Na4CuO3 in Cc by r²SCAN+U → highest Γ-point phonon frequency without LO–TO splitting 559 cm^-1, fraction of the total IR intensity in the strongest line 20 %, integrated intensity of the strongest infrared band 469 km/mol per formula unit, volume-normalized sum of all IR mode intensities 19.98 km/mol per Å³, wavenumber of the most intense infrared absorption band 524 cm^-1
nickel tellurite (NiTeO3) in Pnma by r²SCAN+U → highest Γ-point phonon frequency without LO–TO splitting 696 cm^-1
double perovskite Ca2AlNbO6 by r2SCAN meta-GGA → highest Γ-point phonon frequency without LO–TO splitting 831 cm^-1, frequency of the most intense Raman mode in the 700–1400 cm⁻¹ range 831 cm^-1, Raman scattering efficiency of the strongest peak in the 700–1400 cm⁻¹ range 261.8 10⁻⁹ per cm and steradian, area of the most intense Raman band in the 700–1400 cm⁻¹ range as a percentage of the full-spectrum area 46 %, combined scattering efficiency of all Raman peaks from 700 to 1400 cm⁻¹ (longitudinal optical phonons omitted) 262.1 10⁻⁹ per cm and steradian
Sc2ZrOs2Cd in P4/mmm by r2SCAN meta-GGA → highest Γ-point phonon frequency without LO–TO splitting 299 cm^-1, lowest optic-mode frequency ω_opt,min 80 cm^-1, RMS phonon frequency 154 cm^-1
Cu2Ge3O8 in C2/m by r²SCAN+U → highest Γ-point phonon frequency without LO–TO splitting 743 cm^-1, fraction of the total IR intensity in the strongest line 32 %, integrated intensity of the strongest infrared band 2721 km/mol per formula unit, volume-normalized sum of all IR mode intensities 63.30 km/mol per Å³, wavenumber of the most intense infrared absorption band 445 cm^-1
CsTe2O6 in R-3m by r2SCAN meta-GGA → highest Γ-point phonon frequency without LO–TO splitting 744 cm^-1, volume-normalised total infrared band strength in the range 770–1250 cm⁻¹ 0.00 km/mol per Å³
barium bromate (Ba(BrO3)2) in Fdd2 by r2SCAN meta-GGA → highest Γ-point phonon frequency without LO–TO splitting 839 cm^-1, relative contribution of the most intense infrared peak in the range 770–1250 cm⁻¹ to the total intensity of the whole spectrum 16 %, IR intensity of the strongest mode between 770 and 1250 cm⁻¹ 496 km/mol per formula unit, volume-normalised total infrared band strength in the range 770–1250 cm⁻¹ 8.18 km/mol per Å³, frequency of the most intense IR-active phonon from 770 to 1250 cm⁻¹ 788 cm^-1
SrCuO2(O2) in P-1 by r²SCAN+U → highest Γ-point phonon frequency without LO–TO splitting 1198 cm^-1, fraction of the total IR intensity in the strongest line 27 %, integrated intensity of the strongest infrared band 507 km/mol per formula unit, volume-normalized sum of all IR mode intensities 23.26 km/mol per Å³, wavenumber of the most intense infrared absorption band 662 cm^-1
Cu12Al3Si in P4/mmm by r2SCAN meta-GGA → highest Γ-point phonon frequency without LO–TO splitting 325 cm^-1, lowest optic-mode frequency ω_opt,min 111 cm^-1, RMS phonon frequency 203.2 cm^-1
RbLuMgS3 in Cmcm by r2SCAN meta-GGA → highest Γ-point phonon frequency without LO–TO splitting 429 cm^-1, fraction of the total IR intensity in the strongest line 16 %, integrated intensity of the strongest infrared band 298 km/mol per formula unit, volume-normalized sum of all IR mode intensities 12.02 km/mol per Å³
Zr3GaO in Cmcm by r2SCAN meta-GGA → highest Γ-point phonon frequency without LO–TO splitting 439 cm^-1
La2ThB2N4 in Immm by r2SCAN meta-GGA → highest Γ-point phonon frequency without LO–TO splitting 1029 cm^-1
Sc2ZrCo in Pnma by r2SCAN meta-GGA → highest Γ-point phonon frequency without LO–TO splitting 260 cm^-1, lowest optic-mode frequency ω_opt,min -14 cm^-1
baddeleyite-type niobium oxynitride in P21/c by r²SCAN+rVV10 → highest Γ-point phonon frequency without LO–TO splitting 815 cm^-1, frequency of the most intense Raman mode in the 120–400 cm⁻¹ range 190 cm^-1, Raman scattering efficiency of the strongest peak in the 120–400 cm⁻¹ range 1490.2 10⁻⁹ per cm and steradian, area of the most intense Raman band in the 120–400 cm⁻¹ range as a percentage of the full-spectrum area 16 %, combined scattering efficiency of all Raman peaks from 120 to 400 cm⁻¹ (longitudinal optical phonons omitted) 4969.8 10⁻⁹ per cm and steradian
CuCd2(PO4)2 in P-1 by r²SCAN+U → highest Γ-point phonon frequency without LO–TO splitting 1067 cm^-1, fraction of the total IR intensity in the strongest line 24 %, integrated intensity of the strongest infrared band 1887 km/mol per formula unit, volume-normalized sum of all IR mode intensities 47.41 km/mol per Å³, wavenumber of the most intense infrared absorption band 973 cm^-1
Y8C3N in R-3m by r2SCAN meta-GGA → highest Γ-point phonon frequency without LO–TO splitting 501 cm^-1, lowest optic-mode frequency ω_opt,min 111 cm^-1, RMS phonon frequency 261 cm^-1